First-principles data

With r2SCAN+D3(BJ), we obtain for a sheet of Ta2Cr2O11 (R-3m) (2 layers) an electron affinity of 6.5 eV. With HSE03, we obtain for a neutral missing titanium atom (VTi) (site 1 of 3) in trigonal Ti₅TaAl₂C₄ (No. 164) (48-atom supercell) a density of states within about 0.4 eV of the Fermi level of 0.304 states/eV per atom. Calculations on the (11-20) surface of MgSc2O (R3m) (9.6 Å film) with r²SCAN yield a work function of 3.2 eV. With r²SCAN, we obtain for a (0 0 1)-oriented surface of tetragonal PtCu₄ (No. 87) (d_slab = 5.5 Å) a surface energy of 1.8 J/m2. With vdW-DF-C09, we obtain for a bismuth-on-silicon substitution (BiSi) (6-fold site) in hexagonal ScIr₆Si₄ (No. 187) (substituted fraction x = 1/12) (remark: doubtful: it includes the strain energy of another functional's geometry) a substitution energy of 4.2 eV. Calculations on a neutral Ni-on-Au antisite in La2Ni3AuAs4 (P-4m2) (40-atom cell) with optB86b-vdW yield a density of states within about 0.4 eV of the Fermi level of 0.472 states/eV per atom. With HSE, we obtain for a manganese-on-chromium substitution (Mn_Cr) in rhombohedral VMo₂CrO₆ (No. 146) (substituted fraction x = 1/4) (remark: doubtful) a theoretical gap between filled and empty levels of 0.000 eV, a net spin moment of the cell of 3 μB and a largest spin moment on one atom of 2.444 μB. With SevenNet-l3i5 (machine-learned potential), we obtain for Ni6GeTe2 (I4mm) a bulk modulus of 102 GPa. Calculations on a (1 1 0)-oriented surface of tetragonal Al (No. 139) (d_slab = 22.0 Å) with GGA-PBEsol yield a surface energy of 1.1 J/m2. In experiments on Al (Fm-3m), the mean surface energy is 1.08 J/m² (at the melting point). With SevenNet-l3i5 (machine-learned potential), we obtain for a (1 0 0)-oriented surface of tetragonal La₄CoBi₂ (No. 139) (d_slab = 7.4 Å) a surface energy of 0.4 J/m2. Calculations on TiTa2Nb2 (C2/m) with mBEEF yield a density of states within about 0.2 eV of the Fermi level of 1.486 states/eV per atom. With HISS, we obtain for a (112̄0)-oriented surface of hexagonal IrCo (No. 187) (d_slab = 7.9 Å) a theoretical band gap of 0.0 eV. With HSE06+D3(BJ), we obtain for a neutral Te vacancy (2-fold site) in TaPtTe5 (P21/m) (28-atom cell) a density of states within about 0.4 eV of the Fermi level of 0.264 states/eV per atom. With MACE-MPA-0 (machine-learned potential), we obtain for cubic MgHfCuZn (No. 216) a volume of 17 Å³/atom. Calculations on EuCoRuSi2 (I-4m2) with r²SCAN yield a Poisson's ratio (Hill average) of 0.206, a longitudinal speed of sound in a polycrystal of 5.462 km/s, a transverse speed of sound in a polycrystal of 3.323 km/s and an elastic Debye temperature of 430.3 K. Calculations on a chromium-on-vanadium substitution (Cr_V) in cubic Cs₂VF₆ (No. 225) (substituted fraction x = 1/4) with r2SCAN+rVV10 (remark: doubtful: the run may have ended in a false, metastable or unconverged electronic or spin state) yield a largest spin moment on one atom of 2.208 μB. With SOGGA, we obtain for a cadmium-on-magnesium substitution (CdMg) (12-fold site) in monoclinic Mg₈YAg₄ (No. 12) (substituted fraction x = 1/16) a density of states within about 0.4 eV of the Fermi level of 0.489 states/eV per atom. Calculations on an indium-on-magnesium substitution (InMg) (13-fold site) in rhombohedral Mg₄Pd₅Bi₄ (No. 160) (25% In doping) with optB86b-vdW yield a density of states within about 0.4 eV of the Fermi level of 0.346 states/eV per atom. Calculations on Ru5Pt (P-6m2) with GGA-PBEsol yield a theoretical band gap of 0.0 eV. With SOGGA, we obtain for a (1 0 0)-oriented surface of tetragonal NpOSe (No. 129) (d_slab = 5.7 Å) a largest spin moment on one atom of 3.345 μB. Calculations on a (0 1 0)-oriented surface of monoclinic HgSnS (No. 11) (d_slab = 9.9 Å) with HSEsol yield a theoretical smallest direct gap of 0.632 eV. Calculations on a (112̄0) thin film of TiZnGa (approximately 8 Å thick, with Pb on the outermost Ga sites) with GGA-PBEsol yield a work function of 4.3 eV. Calculations on monoclinic Sn₅Se₅S (No. 12) with HSE12s yield a density of states within about 0.4 eV of the Fermi level of 0.348 states/eV per atom. Calculations on a neutral missing zinc atom (VZn) in trigonal Cd₃ZnS₂Te₂ (No. 156) (32-atom supercell) with BEEF-vdW (remark: doubtful) yield a theoretical widest gap near the Fermi level of 0.326 eV.